Computed values

CH2CH2OH* on Ru(0001) with C5H5 preadsorbed at 1.9 nm⁻² (slab cell with a surface area of 1.59 nm²) was studied in rev-vdW-DF2, where its shortest C-Ru distance (adsorbate C, surface Ru) equals 2.17 angstrom, its shortest H-Ru distance (adsorbate H, surface Ru) equals 2.01 angstrom, its shortest O-Ru distance (adsorbate O, surface Ru) equals 2.25 angstrom, its length of the longest C-H bond within the adsorbed species equals 1.15 angstrom, its adsorbate C–C bond length equals 1.52 angstrom and its intra-adsorbate C–O bond length equals 1.46 angstrom.